First-principles data

r2SCAN+rVV10 predicts that Tl3DyY2Se6 (space group No. 12) (remark: 4f levels left out) has an energy above hull (E_hull) of 0.0 meV/atom, a density ρ of 6.93 g/cm3 and an E_form (SOC) of -1.576 eV per atom.